Simulation summary

crystal  symmetry  system  functional  remark  result
MgHfPd2  No. 225  -  HSE06 hybrid DFT  -  single-crystal elastic constant C44 53.58 GPa; Poisson's ratio from the Hill-averaged bulk and shear moduli 0.357; polycrystalline longitudinal sound velocity 4.361 km/s; aggregate shear-wave velocity V_S 2.059 km/s; θ_D from the mean sound velocity 267.9 K
NbMoO5  Amm2  at 2 GPa  r2SCAN meta-GGA  -  cell volume per atom 13 Å³/atom
Pt8Al  I4/mmm  -  GFN1-xTB (tight binding)  without LO-TO splitting  ω_max(Γ) 216 cm⁻¹
MnCrSi2  No. 4  -  r2SCAN meta-GGA  -  electronic density of states near the Fermi level (within about 0.2 eV) 0.268 states/eV per atom; spin polarization near the Fermi level -47.98 %; maximum spin magnetic moment on a single atom 1.899 μB
PtMn8  No. 139  -  PET-OMat-S (machine-learned potential)  -  lowest Γ-point phonon frequency excluding acoustic modes (imaginary reported as negative) 98.61 cm⁻¹
TiCoPtAl  No. 93  -  HSE06 hybrid DFT  -  cell volume per atom 14 Å³/atom
YZn2O6  P-31m  on the lattice of YMn2O6  r2SCAN meta-GGA  doubtful: the cells may be in different spin or electronic states, so their differences needn't come from the stated change  electronic density of states near the Fermi level (within about 0.2 eV) 1.186 states/eV per atom
V4WC4P  No. 166  -  HSE06 hybrid DFT  without LO-TO splitting  ω_max(Γ) 716 cm⁻¹
PdHgIn4  Fd-3m  -  r2SCAN meta-GGA  -  cell volume per atom 24 Å³/atom
Pd2Ni3In2  C2/m  +3% shear strain between [100] and [010]  r2SCAN+SOC  -  electronic density of states near the Fermi level (within about 0.2 eV) 0.677 states/eV per atom
Cu2AlGaSSe3  P1  -  HSE06 hybrid DFT  -  enthalpy of formation -0.8 eV atom⁻¹
PdPt4Ni3  No. 139  -  DFT (PBEsol)  -  bulk modulus B_0 246 GPa